V4Co2Ni2SiGe3 (Fmm2) by BLYP (remark: doubtful: it includes the strain energy of another functional's geometry) → V$_{2}$CoNiSi$_{2}$–V$_{2}$CoNiGe$_{2}$ mixing energy (P$\bar{4}$m2 endmembers as reference) -2.296 meV per atom